Calculated properties

monoclinic C9H6CrO3 [P21/m], pressurized to 3 GPa
functional: r2SCAN+D3(BJ)
mean electron effective mass: 2.08 electron masses

BNH2 [P43212], at 0.5 GPa
functional: DFT (LDA)
mean electron effective mass: 1.54 electron masses

rhombohedral Li7TaO6 [R3], (10-10)-plane biaxial strain: +1%, cell clamped out of plane
functional: DFT (r2SCAN)
remark: doubtful
mean electron effective mass: 2.69 electron masses

tetragonal ordered Hf0.75Zr0.25O2 [I-42m], (001)-plane biaxial strain: +2%, cell clamped out of plane
functional: DFT (LDA)
mean electron effective mass: 0.78 electron masses

alpha-SnSe [Pnma], [010]–[001] shear strain: +2.25%
functional: OFR2
mean electron effective mass: 0.22 electron masses

InGaAl8As4P6 [Pm], +0.75% biaxial strain in the (001) plane
functional: GLLB-SC
remark: doubtful
mean electron effective mass: 0.35 electron masses

orthorhombic Mg2Zn5O7 [Imm2], Imm2 configuration, 29% heteroatomic pairs
functional: DFT-PBEsol
mean electron effective mass: 0.21 electron masses

monoclinic C6H10S2 [P21/c]
functional: HSE06+D3
mean electron effective mass: 0.82 electron masses

tetragonal LaVO4 [I41/amd], uniaxial strain ∥ [100]: -1%
functional: DFT (r2SCAN)
mean electron effective mass: 1.23 electron masses

triclinic LiGaCl3Br [P1]
functional: PBEsol+D3(BJ)
mean electron effective mass: 0.65 electron masses

trigonal Hf2SnS4Se2 [P3m1], pressurized to 2 GPa
functional: HSE06+D3
mean electron effective mass: 0.47 electron masses

tetragonal CH4N2S [P-421m]
functional: rMGGAC
remark: doubtful
mean electron effective mass: 1.81 electron masses

BaLuO6I [P312]
functional: DFT (r2SCAN)
mean electron effective mass: 0.58 electron masses

3R-YCuO2
functional: DFT (r2SCAN)
mean electron effective mass: 0.68 electron masses

monoclinic Sn4H8N2S2 [C2/c]
functional: rev-vdW-DF2
mean electron effective mass: 0.63 electron masses

orthorhombic ordered In0.2Al0.8P0.4As0.6 [Imm2], with the lattice vectors of InGa4P2As3
functional: DFT (LDA)
mean electron effective mass: 0.34 electron masses